Computed values

Compound & System & Method & Remark & Result \\
\hline
dissociation of adsorbed HCOOH into adsorbed CHOH and O on Mo(110) with 2.3 preadsorbed Cp ligands per nm² & slab area 1.75 × 10⁻¹⁴ cm² per cell & r2SCAN+rVV10//rev-vdW-DF2 & not checked against measurements & reaction energy (each species adsorbed separately) -1.37 eV \\
clean Si(001)-2×1, strained by +1.5% in its plane & reaction As (second layer) + Si (top layer) → As (top layer) + Si (second layer) (direct exchange between the top two layers; the two bonded atoms swap places directly, with no adatom or vacancy to help), 2.44 nm² cell & RPBE//r2SCAN+rVV10 & not checked against measurements; a bare dimer is flat rather than buckled in some state; on this stretched face a flat dimer may be lower & reaction energy -0.68 eV \\